DFT results

brookite (titanium dioxide), +0.75% equibiaxial strain in (001) by Buckingham (force field) → E_strain 1.060 meV atom⁻¹, mean biaxial stress (tension positive) 2.141 GPa
AlYLaMg in F-43m, cubic by HSE03 → calculated E_gap 0.00 eV
Co4EuSb3 in P4/mmm, tetragonal by PBEsol → volume 17.7 Å^3/atom
AlSc2B2N5 in R3m, rhombohedral, under 1.5 GPa pressure by LDA → density of electronic states g(E) within roughly 0.2 eV on either side of the Fermi level 0.420 states/eV per atom
Cd2BaLi2Ge2 in R-3m, rhombohedral by OFR2 → density of electronic states g(E) within roughly 0.2 eV on either side of the Fermi level 0.254 states/eV per atom
Sr2Ni6Sn in C2/m, -1% uniaxial strain along [100] by HSE03 → calculated E_gap 0.00 eV
CoBaNaH6 in F-43m, cubic by HSE06 → calculated smallest valence-to-conduction band gap at the same k-point 4.429 eV
molybdenum disulfide (MoS2) in P-6m2, hexagonal by rev-vdW-DF2 → lowest photon energy hν with α ≥ 10 μm⁻¹ 1.886 eV, R at 589 nm 39.95 %, refractive index n (λ = 589 nm) 4.365, 589 nm extinction coefficient 0.539, refractive index n (λ = 193 nm) 1.516, 193 nm extinction coefficient 2.354 [measured: MoS2 (hexagonal, P63/mmc): refractive index 4.7 (at 589 nm, single value for anisotropic crystal)]